r2SCAN+D3(BJ)-ATM gives a neutral As vacancy in a sheet of AsSe2 (30-atom cell, Se-rich) (remark: doubtful: it includes the strain energy of another functional's geometry) an E_form of 1.64 eV.

PBEsol predicts that a neutral Se vacancy (site 2 of 2) in Cu5AsSe6 (space group C2/m) (36-atom cell, from the pure elements) has an E_form of 1.18 eV.

r2SCAN predicts that a neutral vacant phosphorus site (Va_{P}) in AsP3 (space group R3) (36-atom cell, As-rich) has an E_form of 2.02 eV.

PET-MAD-S 1.6 (machine-learned potential) predicts that a neutral vacant fluorine site (Va_{F}) (6-fold site) in Cs2HgF5 (space group P4/mmm) (32-atom cell, from the pure elements) has an E_form of 1.52 eV.

r2SCAN predicts that a neutral vacant rubidium site (Va_{Rb}) (8-fold site) in Rb2AgAsS4 (space group P-1) (32-atom cell, from the pure elements) has an E_form of 3.79 eV.

HSE06 predicts that a neutral vacant gold site (Va_{Au}) (site 3 of 3) in PdAu5In2 (space group Pbam) (32-atom cell, from the pure elements) (remark: doubtful: it includes the strain energy of another functional's geometry) has an E_form of 0.36 eV.

r2SCAN+D3(BJ)-ATM gives a neutral vacant oxygen site (Va_{O}) (site 8 of 8) in SrCa3Sn4O12 (space group Pm) (40-atom cell, from the pure elements) an E_form of 4.92 eV.

r2SCAN+D3(BJ) predicts that a neutral vacant germanium site (Va_{Ge}) (next to 1 C) in SnGe2C (space group P-6m2) (32-atom cell, from the pure elements) has an E_form of 1.98 eV.

PBEsol predicts that a neutral Si vacancy in Ti3VSi2Ge2 (space group Pmmm) (32-atom cell, from the pure elements) has an E_form of 2.12 eV.

rev-vdW-DF2 predicts that a neutral niobium-on-vanadium antisite (Nb_{V}) in NbV2 (space group Fd-3m) (24-atom cell, Nb-rich) (remark: doubtful: it includes the strain energy of another functional's geometry) has an E_form of 0.36 eV.

vdW-DF2 predicts that a neutral vacant indium site (Va_{In}) in InAl5P2As4 (space group P3m1) (48-atom cell, from the pure elements) (remark: doubtful: it includes the strain energy of another functional's geometry) has an E_form of 0.74 eV.

PET-MAD-S 1.6 (machine-learned potential) predicts that a neutral vacant rhodium site (Va_{Rh}) (site 3 of 3) in La2Rh4AuAs3 (space group P-4m2) (30-atom cell, from the pure elements) has an E_form of -0.20 eV.